r²SCAN run on Ba₂CaNbO₆ (#12), -3% strain applied along the [100] axis finished: maximum distance from Nb to its first-shell neighbors = 1.988 Å, mean strain normal to the load axis = 0.880 %
r²SCAN run on Nb₃V₂Cr (#65) finished: maximum distance from Nb to its first-shell neighbors = 3.219 Å
r²SCAN run on NbAuLi (#67), at a pressure of 12 GPa finished: maximum distance from Nb to its first-shell neighbors = 2.982 Å, ΔV/V0 = -14.27 %
r²SCAN run on TaNb₃As₂P₂ (#8), (001) in-plane biaxial strain of -3.6% finished: maximum distance from Nb to its first-shell neighbors = 2.645 Å, relative change in the (001) interplanar spacing = 3.229 %
PBEsol run on HfTiNb8 (Cmmm) finished: maximum distance from Nb to its first-shell neighbors = 3.353 Å
r²SCAN run on ordered Ta₀.₅Nb₀.₅Mo₄ (#65), (001) in-plane biaxial strain of -1% finished: maximum distance from Nb to its first-shell neighbors = 2.792 Å, relative change in the (001) interplanar spacing = 0.930 %
r²SCAN run on Nb₅Ag (#65), +3% strain applied along the [100] axis finished: maximum distance from Nb to its first-shell neighbors = 3.373 Å, mean strain normal to the load axis = -0.934 %
r²SCAN run on NbMo₂Si₆ (#21), (001) in-plane biaxial strain of -2% finished: maximum distance from Nb to its first-shell neighbors = 2.664 Å, relative change in the (001) interplanar spacing = 0.942 %
r²SCAN run on TaNb₄Mo (#65), -1% strain applied along the [100] axis finished: maximum distance from Nb to its first-shell neighbors = 3.340 Å, mean strain normal to the load axis = 0.359 %
r²SCAN run on TiNbRu3Ga (Amm2) finished: maximum distance from Nb to its first-shell neighbors = 3.147 Å